DFT results

Formula; Symmetry; Method; Formation energy from the elements [eV/atom]
Al5As3GaN3; P3m1; PET-OMAD-S (machine-learned potential); -0.48